Calculated properties

| Compound | Space group | Case | Method | Result |
|---|---|---|---|---|
| orthorhombic Pb3Ge5 | Pmm2, #25 | - | hybrid DFT (HSE06) | density of states within about 0.4 eV of the Fermi level 0.147 states/eV per atom |
| monoclinic In2AlGaAs2Sb2 | Pm, #6 | on the lattice of In2AlGaP2Sb2 | hybrid DFT (HSE06) | calculated smallest direct gap 0.738 eV |
| InP2O4Br | P4/mmm | - | DFT (PBEsol) | density of states within about 0.2 eV of the Fermi level 0.124 states/eV per atom |
| rhombohedral Cd6ZnS2Se5 | R3m, #160 | - | optB88-vdW+U | calculated smallest direct gap 0.523 eV |